Crystal	System	Theory	Remark	Initial-state Zn 1s binding-energy shift (relative to its element's mean in the defect-free film) [eV]	Initial-state Zn 1s binding-energy shift (relative to the same atom without the defect) [eV]
amorphous gallium zinc oxide with an atomic Ga:Zn ratio of 1:2	Zn atom (bonded to 4 O; 3.95 Å from the defect) at an O vacancy with one H 2.8 Å away (charge -1; as H on metal; the missing O was bonded to 3 Ga; the metals nearest to the vacant site are Ga at 1.5 Å, Ga at 1.6 Å, Ga at 2.5 Å, Zn at 3.3 Å and Zn at 3.7 Å)	r2SCAN	not checked against measurements; a learned potential made the glass; metals trap two of the electrons, and in HSE06 such forms are almost never as stable as charge +1; without the cell's charged background, about 0.2 eV higher per unit of positive charge; with the core hole its sign may differ	0.38	-0.16
amorphous gallium zinc oxide with an atomic Ga:Zn ratio of 2:1	Zn atom (bonded to 4 O; 3.74 Å from the defect) at an O vacancy (charge +2; the missing O was bonded to 3 Ga; nearest metals Ga at 1.7 Å, Ga at 1.9 Å, Ga at 2.5 Å, Ga at 3.3 Å and Zn at 3.3 Å)	r2SCAN	not checked against measurements; a learned potential made the glass; includes a lasting rearrangement of the glass; without the cell's charged background, about 0.2 eV higher per unit of positive charge; with the core hole its sign may differ	0.61	0.22
amorphous gallium zinc oxide with an atomic Ga:Zn ratio of 1:5	Zn atom (bonded to 4 O; 2.95 Å from the defect) at interstitial H (charge -1; as H on metal; nearest metals Zn at 1.6 Å, Zn at 1.7 Å, Zn at 2.5 Å, Zn at 3.0 Å and Ga at 3.0 Å)	r2SCAN	not checked against measurements; a learned potential made the glass; usually not the lowest form at this charge; includes a lasting rearrangement of the glass; without the cell's charged background, about 0.2 eV higher per unit of positive charge; with the core hole its sign may differ	-0.09	-0.01
amorphous gallium zinc oxide with an atomic Ga:Zn ratio of 1:1	Zn atom (bonded to 3 O; to 5 O without the defect; 2.79 Å from the defect) at an O vacancy holding two H (charge +2; as one H on metal and a hydroxyl; the missing O was bonded to 2 Ga and 1 Zn; nearest metals Ga at 1.8 Å, Zn at 2.2 Å, Ga at 2.9 Å, Zn at 3.1 Å and Ga at 3.2 Å)	r2SCAN	not checked against measurements; a learned potential made the glass; without the cell's charged background, about 0.2 eV higher per unit of positive charge; with the core hole its sign may differ	1.15	1.04